formula  space group  case  functional  result
CoAl (cobalt monoaluminide)  P213  (111) biaxial strain, ε = +1.5%  EAM (force field)  energy relative to the unstrained cell 4.296 meV/atom; mean in-plane stress, positive in tension 4.141 GPa
CeRh2P2  P4/nmm  -  PBEsol  formation energy -1.2 eV/atom